Computed values

Crystal	Space group	Method	Calculated VBM–CBM gap [eV]
tetragonal Ta12Cu3Ni	I4/mmm	HSE12s	0.00
tetragonal LaCoNb2O7Cl	P4/mmm	DFT-r2SCAN	0.00